1. MgSi [P2_1/m]: r²SCAN single-crystal elastic constant C44 28.3 GPa, single-crystal elastic constant C55 35.1 GPa, single-crystal elastic constant C66 35.5 GPa, single-crystal elastic constant C15 2.6 GPa, single-crystal elastic constant C25 3.7 GPa, single-crystal elastic constant C35 3.9 GPa
2. HfMoAg [P4/nmm]: r²SCAN Mo quadrupolar coupling magnitude 0.445 MHz, highest ν_NQR(Mo) 0.133 MHz, main component Vzz of the EFG tensor at Ag -3.86 ×10²¹ V/m², EFG asymmetry parameter η at the Ag site 0.00
3. La3Mg2In [Cmmm]: r²SCAN formation energy from the elements -0.31 eV atom⁻¹
4. TiNbMn4 [R3m]: r²SCAN lightness in the CIE L*a*b* color space 81, CIELAB a* (+ red, − green) -2, CIELAB b* 4, colour coordinate C* (CIELAB) 4
5. Fe4Rh [I4/mmm]: r²SCAN plasma frequency ωp 5.65 eV, square root of the mean-square Fermi velocity 6.30 ×10⁵ m/s, ρ·λ 11.8 ×10⁻¹⁶ Ω m², ωp,min 5.57 eV, largest principal value of ωp 5.81 eV, ρ × λ (best axis) 10.9 ×10⁻¹⁶ Ω m²
6. TiFeZn4 [F-43m]: r2SCAN with spin–orbit coupling Ti orbital moment for magnetization along the a axis -0.031 μ_B, Fe orbital moment for magnetization along the a axis 0.051 μ_B
7. Cu4GeP8 [I4_1/a]: r²SCAN Ge quadrupolar coupling magnitude 0.711 MHz, highest ν_NQR(Ge) 0.118 MHz
8. Pd2MnAl [P4/mmm]: r²SCAN R(450 nm) 56 %, R(550 nm) 55 %, R(633 nm) 57 %, R(650 nm) 58 %